Computed values

formula & symmetry & functional & resistivity times mean free path, ρλ (in the basal plane) [10⁻¹⁶ Ω m²] & resistivity times mean free path, ρλ (along c) [10⁻¹⁶ Ω m²] \\
\hline
CuAuMg₂ & #123 & DFT-r2SCAN & 9.003 & 9.005 \\